First-principles data

compound & case & theory & remark & result \\
\hline
amorphous HfO2 with 6.7 OH per nm² & surface O atom (bonded to 2 Hf, and to Al of the adsorbate; 1.4 Å below the adsorbate-free surface's top heavy atom) beside the adsorbed product of the step O-AlMe2* + H2O → O-AlMe(OH)* + CH4 (earlier: AlMe3 monomer binds at O-H and loses Me as CH4), coverage 0.84 per nm² & HSE06 ΔSCF on r2SCAN+rVV10 geometries & its lab check passed, but had no case like this; one small patch, and a learned potential made the glass; the product may have lower forms & binding energy Eb of the oxygen 1s level with respect to the vacuum level of the surface without adsorbates (calibrated to one measured line) 535.10 eV; O 1s relative binding energy (substrate line set to zero) 0.75 eV \\
p(2×2)-O/Ir(111) (0.25 ML, fcc hollow) & surface O atom (bonded to Ir, and to W of the adsorbate; 0.8 Å above the adsorbate-free surface's top heavy atom) beside intact adsorbed WOCl4, coverage = 0.98/nm2 & PBEsol ΔSCF on r2SCAN+rVV10 geometries & its lab check passed, but had no case like this; partly dissociated, with a bond stretched by over 18%; at best metastable, as a reacted form is lower; a bond of the surface opens & O 1s binding energy (referenced to the Fermi level, calibrated to one measured line) 530.21 eV \\
clean Cu2O(111) surface & O atom (in C2F3O2; bonded to C, and to Cu of the surface) of reacted CF3COOH (split into C2F3O2 (on Cu) and H (on O)), coverage = 0.81/nm2 & r2SCAN ΔSCF on r2SCAN+rVV10 geometries & its lab check passed, but had no case like this; another termination may be more stable; the surface is metastable, as it has a lower form; includes a rearrangement of the slab; other products may be lower & binding energy Eb of the oxygen 1s level with respect to the vacuum level of the surface without adsorbates (calibrated to one measured line) 537.31 eV; O 1s relative binding energy (substrate line set to zero) 1.57 eV; initial-state term of ΔEB(O 1s) relative to the substrate line -0.13 eV; core-hole screening contribution to the O 1s BE shift relative to the substrate signal 1.70 eV \\
ZnO(10-10) (wurtzite), fluorinated, 11.9 F per square nanometre & surface O atom (bonded to 3 Zn; 2.7 Å below the adsorbate-free surface's top heavy atom) beside intact adsorbed iPrOH, coverage = 0.75/nm2 & PBEsol ΔSCF on r2SCAN+rVV10 geometries & its lab check passed, but had no case like this; the surface is metastable, as it has a lower form; a bond of the surface opens & binding energy Eb of the oxygen 1s level with respect to the vacuum level of the surface without adsorbates (calibrated to one measured line) 536.62 eV; O 1s relative binding energy (substrate line set to zero) -0.57 eV \\
α-cristobalite SiO2(101) with 4.9 single silanols per nm² & O atom (in C2H7O3Si; bonded to O and Si) of the adsorbed product of the step O-SiHMe2* + O3 → O-SiMe2(OOOH)* (earlier: SiH2Me2 binds at O-H and loses H as H2), coverage 0.61 per nm² & r2SCAN ΔSCF on r2SCAN+rVV10 geometries & its lab check passed, but had no case like this; the product may have lower forms & binding energy Eb of the oxygen 1s level with respect to the vacuum level of the surface without adsorbates (calibrated to one measured line) 538.45 eV; O 1s relative binding energy (substrate line set to zero) 0.48 eV; initial-state term of ΔEB(O 1s) relative to the substrate line 0.83 eV; core-hole screening contribution to the O 1s BE shift relative to the substrate signal -0.35 eV \\
amorphous Al2O3 surface with OH at an areal density of 7.2 nm⁻² & O atom (bonded to H and P; donating an H bond to O) of intact adsorbed BuPO3H2, coverage = 0.45/nm2 & r2SCAN ΔSCF on r2SCAN+rVV10 geometries & its lab check passed, but had no case like this; one small patch, and a learned potential made the glass; the surface is metastable, as it has a lower form & binding energy Eb of the oxygen 1s level with respect to the vacuum level of the surface without adsorbates (calibrated to one measured line) 538.00 eV; O 1s relative binding energy (substrate line set to zero) 1.97 eV; initial-state term of ΔEB(O 1s) relative to the substrate line 1.26 eV; core-hole screening contribution to the O 1s BE shift relative to the substrate signal 0.71 eV \\
hydroxylated hexagonal La2O3(0001) with a surface OH concentration of 10.0 × 10¹⁴ cm⁻² & surface O atom (bonded to H and 2 La, and to C of the adsorbate; 0.3 Å above the adsorbate-free surface's top heavy atom) beside intact adsorbed acetic acid, coverage = 0.83/nm2 & PBEsol ΔSCF on r2SCAN+rVV10 geometries & its lab check passed, but had no case like this; one of several forms of this termination; the surface is metastable, as it has a lower form; at best metastable, as a reacted form is lower; a bond of the surface opens; a little less sure, as it converged slowly & binding energy Eb of the oxygen 1s level with respect to the vacuum level of the surface without adsorbates (calibrated to one measured line) 536.08 eV \\
amorphous ZrO2 sandwiched between TiN(001) electrodes with 5.2 additional O atoms/nm² & O atom (bonded to 3 Zr at 2.07 to 2.23 Å; 0.6 Å from the defect's centre; 4.5 Å into the amorphous ZrO2 from the electrode's outer plane) at an O vacancy (3.9 Å into the amorphous ZrO2 from the electrode's outer plane) in a stack & LAK ΔSCF on r2SCAN geometries & atoms' shifts narrowly missed their lab check; one small model of the interface; includes a wider rearrangement of the stack; atoms move off their sites; the defect has rebonded away from its first site; the oxide's binding energies are probably too high & O 1s BE (vs. EF, calibrated to one measured line) 530.36 eV \\